DFT results

We ran PET-MAD-S 1.6 (machine-learned potential) on TiBaTe3 in #194 (-2% isotropic strain within the (0001) plane) and found that its V/N is 31.1 Å^3/atom.
We ran HSE06@PBE on Pb2P2O7 (lead diphosphate) in #14 (+4.5% (001) biaxial strain, out-of-plane dimension fixed) and found that its calculated E_gap is 5.22 eV.